DFT results

Cd2AlNO2 in Cmc21 / r²SCAN+D3(BJ) (remark: doubtful) / static relative permittivity 9.8
NbTaV in Imma, +3% shear strain between [100] and [001] / HSE06 hybrid DFT / calculated VBM–CBM gap 0.00 eV
orthorhombic Al$_{2}$GeO$_{5}$ in Cmcm, orthorhombic / DFT (PBEsol) / cell volume per atom 10.0 Å³ per atom
hexagonal ordered BaZnSi$_{0.5}$Ge$_{0.5}$ in P$\bar{6}$m2, hexagonal / MACE-MPA-0 (machine-learned potential) / lowest zone-centre optic mode frequency (negative when imaginary) 61.55 1/cm
orthorhombic Ga$_{3}$GeSe$_{2}$ in Immm, orthorhombic / PET-OMAD-S (machine-learned potential) (remark: without LO-TO splitting) / top zone-centre optical mode 172 1/cm
hexagonal BaP in P$\bar{6}$2m, hexagonal, lattice fixed to that of CaP / DFT-LDA / DOS within ~0.4 eV of E$_{F}$ 0.382 states/eV per atom
tetragonal dititanium carbide in P4$_{2}$/mnm, tetragonal / HSE06 hybrid DFT / DOS within ~0.2 eV of E$_{F}$ 0.443 states/eV per atom
trigonal Ti$_{2}$Re in P$\bar{3}$m1, trigonal / PBEsol+DMFT / max. long-lived d moment (PM state) 0.122 μB / largest instantaneous d-shell magnetic moment 1.623 μB / quasiparticle mass renormalization 1.126